crystal  space group  method  strongest infrared line wavenumber [cm⁻¹]  integrated molar absorption coefficient of the strongest IR band [km/mol]  sum of infrared (IR) band intensities [km/mol]  largest ωLO among the polar modes [cm⁻¹]
RbAgO  I4/mmm  r2SCAN meta-GGA  500  470  622  542
SeO₂  P2₁2₁2₁, No. 19  r2SCAN+rVV10 and r2SCAN  531  486  2272  975